{"formula": "clean Ru(0001) surface", "case": "reaction Ru(EtCp)(NC4H4) → C11H12NRu* + H* (by C-H scission; Ru(EtCp)(NC4H4) = (ethylcyclopentadienyl)(pyrrolyl)ruthenium) at a full inhibitor layer of acetic acid (bound by AcOH → C2H3O2* + ½ H2; 7.6 per nm²), in-plane cell area 1.57 nm²", "xc": "rev-vdW-DF2//r2SCAN+rVV10", "remark": "not checked against measurements; an inhibitor lifts off the surface, over an unknown barrier; from a constrained structure, not a true saddle; includes a rearrangement of the surface; the inhibitors move aside, over an unknown barrier", "apparent activation energy relative to the separated reactants [eV]": 5.82, "activation energy Ea referenced to the adsorbed state [eV]": 6.28, "ΔETS, inhibited minus uninhibited surface, each at its best site [eV]": 8.89}
{"formula": "amorphous SiO2 with 4.1 OH per nm²", "case": "reaction O-H* + Hf(MeCp)2Me(OMe) → O-Hf(MeCp)2(OMe)* + CH4 (Hf(MeCp)2Me(OMe) = methoxo(methyl)bis(methylcyclopentadienyl)hafnium) at a full inhibitor layer of acetic acid (bound by AcOH + OH* → C2H3O2* + H2O; 3.4 per nm²), 1.45 nm² cell", "xc": "ωB97M-V//r2SCAN+rVV10", "remark": "not checked against measurements; one patch of a glass that a learned potential made; the slab has a lower form", "apparent activation energy relative to the separated reactants [eV]": 0.86, "activation energy Ea referenced to the adsorbed state [eV]": 1.83, "ΔETS, inhibited minus uninhibited surface, each at its best site [eV]": 1.47}
{"formula": "clean W(110) surface", "case": "reaction acetone → C3H5O* + H* (by C-H scission), in-plane cell area 1.13 nm²", "xc": "r2SCAN+rVV10", "remark": "this method missed its lab check on barriers", "apparent activation energy relative to the separated reactants [eV]": -1.80}
{"formula": "amorphous Si3N4 with 4.3×10¹⁴ cm⁻² NH2 and 4.3×10¹⁴ cm⁻² NH", "case": "reaction [C4H11N]* + MoCl5 → [C4H11N]·MoCl5 at a full inhibitor layer of butylamine (bound by BuNH2 → C4H11N*; 1.7 per nm²), less one molecule per cell,, in-plane cell area 1.16 nm²", "xc": "r2SCAN+rVV10", "remark": "not checked against measurements; its edge-sharing tetrahedra may be unusually reactive; one patch of a glass that a learned potential made; the slab has a lower form", "apparent activation energy relative to the separated reactants [eV]": 0.30, "activation energy Ea referenced to the adsorbed state [eV]": 2.21, "ΔE_rxn (separated reactants → adsorbed products) [eV]": -0.22, "ΔE_rxn (separated reactants → separated products) [eV]": 0.92}
{"formula": "amorphous HfO2 surface with an OH density of 6.7 nm⁻²", "case": "reaction MoCl5 → MoCl4* + Cl*, in-plane cell area 1.19 nm²", "xc": "HSE06-D3(BJ)//r2SCAN+rVV10", "remark": "r2SCAN+rVV10 missed its lab check on barriers; one patch of a glass that a learned potential made; other bonds change too", "apparent activation energy relative to the separated reactants [eV]": -2.89}